First-principles data

- wurtzstannite HgCu<sub>2</sub>GeS<sub>4</sub>, positive charge carriers (holes): r2SCAN + SOC (remark: The undoped crystal's own electrons and holes change the coefficient by 10 μV/K or more up to 10¹⁹ per cm³ at 600 K and up to 10²⁰ at 900 K, and the second set's often at heavier doping and lower temperature too. Those values, of which some even have their sign reversed, hang on the gap, and on giving electrons and holes the same relaxation time. r2SCAN usually makes a gap too narrow. HSE06 gives these bands a gap of 1.18 eV) Seebeck coefficient (1e+18 cm⁻³ doping, 900 K) -157 μV K⁻¹, Seebeck coefficient (1e+19 cm⁻³ doping, 900 K) 24 μV K⁻¹, Seebeck coefficient (1e+20 cm⁻³ doping, 900 K) 327 μV K⁻¹, Seebeck coefficient (1e+21 cm⁻³ doping, 900 K) 164 μV K⁻¹
- niobium sesquioxide (space group R-3, rhombohedral), n-type conduction: HSE06 + SOC (remark: The electrons are so heavy that they may hop rather than move in bands, which the calculation assumes) Seebeck coefficient (1e+18 cm⁻³ doping, 900 K) 226 μV K⁻¹, Seebeck coefficient (1e+19 cm⁻³ doping, 900 K) 211 μV K⁻¹, Seebeck coefficient (1e+20 cm⁻³ doping, 900 K) -64 μV K⁻¹, Seebeck coefficient (1e+21 cm⁻³ doping, 900 K) -258 μV K⁻¹